At the r²SCAN+rVV10//rev-vdW-DF2 level, the reaction Si3H8* + Cl* → SiH3SiH2SiH2* + HCl* on Ru/Si-terminated CsCl-type RuSi(110) precovered with 7.2 Cl per nm² (0.97 nm² cell) (remark: the same calculation in rev-vdW-DF2 missed its lab check on clean surfaces' barriers; the surface itself rearranges; the layer rearranges into a higher form than its reference, and a lower one may exist; it may split as it lands; the barrier may be too high, as the path starts above the reactants' lowest state; the barrier may be too low, as DFT didn't follow the whole path) shows an E_act vs. separately adsorbed reactants of 2.74 eV.
According to harmonic transition-state theory on r²SCAN+rVV10//rev-vdW-DF2, the reaction Al(C2H5)2(acac)* → Al(C2H5)(acac)* + C2H5* on Al/Cu-terminated η2-CuAl(001) (axes b < c < a) (acac: acetylacetonate) (remark: the same calculation in rev-vdW-DF2 missed its lab check on barriers; the saddle has no imaginary mode on a rigid slab) has a 200 °C forward rate constant, log10(k/s⁻¹) of 7.4, a 300 °C forward rate constant, log10(k/s⁻¹) of 8.2, a 400 °C forward rate constant, log10(k/s⁻¹) of 8.8, a log10(k_rev/s⁻¹) at 300 °C, per site at unit coverages of 2.4 and a log₁₀ of the surface reaction probability per collision from the gas phase at 300 °C of 0.0.
According to optB88-vdW//rev-vdW-DF2, the reaction Ni(CH2CHCH2)Cp(g) + 8 H2O2(g) → Ni(s) + 8 CO2(g) + 13 H2(g) (remark: this method missed its lab check, putting depositions too far uphill) has a ΔE_elec of reaction of -21.99 eV, a Gibbs reaction energy at 200 °C, all gases at 1 bar each of -30.91 eV, a Gibbs reaction energy at 300 °C, all gases at 1 bar each of -32.27 eV and a Gibbs reaction energy at 400 °C, all gases at 1 bar each of -33.66 eV.
At the r²SCAN+rVV10//rev-vdW-DF2 level, Al(CH3CH(CH2)CH3)(iPr-amd) adsorbed on Al-terminated Ni2Al3(10-11) (iPr-amd: N,N'-diisopropylacetamidinate) (remark: the same calculation in rev-vdW-DF2 missed its lab check) shows a formation energy relative to Al(s), CH₄(g), NH₃(g) and H₂(g) of 7.16 eV.
According to ωB97M-V/SMD//B3LYP-D4 with 12 explicit outer waters, the aqueous equilibrium [Fe(C10H12N2O8)(H2O)]⁻ ⇌ [Fe(C10H12N2O8)(OH)]²⁻ + H⁺ (ligand, in any protonation state: ethylenediaminetetraacetate) (remark: this method missed its lab check; the method's mean absolute error on like measurements is 1.6 log units) has an acid dissociation constant (pKa) at 25 °C of 10.6 and a standard free energy of reaction (ΔG°_r, 25 °C) of 60.5 kJ mol⁻¹.
At the r2SCAN level, layered hexagonal phase of Al₀.₇₅Sc₀.₂₅N with zirconium on 6.25% of the cation sites and a compensating cation-vacancy concentration of 2.08% of those sites, constrained to stay flat (on a wurtzite-phase (0001) template at -2% epitaxial strain, single quasirandom Al₃₂Sc₁₂Zr₃N₄₈ supercell) (remark: not checked against measurements) shows an a-axis lattice parameter of 3.213 Å and a c-axis lattice parameter of 4.653 Å.
At the r²SCAN+rVV10 level, H/Co(0001) with 19.0 H atoms nm⁻² adsorbed on the originally clean surface (A = 0.63 nm² per surface cell) (remark: from a provisional projection) shows a mean H-Co ICOHP (added H bonded to 3 Co, in an hcp hollow) of -1.40 eV and a mean H-Co bond order ICOBI (added H bonded to 3 Co, in an hcp hollow) of 0.19.
At the r2SCAN level, one impact of a neutral 5 eV Cl atom on reconstructed a-SiO₂ surface with F (perpendicular impact, aimed 0.56 Å laterally from a F atom 1.4 Å beneath the top and 0.92 Å from a Si atom 2.3 Å beneath the top, 0 K slab, at the instant of greatest force on the projectile) (remark: not checked against measurements; one trajectory, not a mean; a learned potential made the glass) shows a potential energy referenced to the undisturbed surface and a distant projectile of 2.13 eV.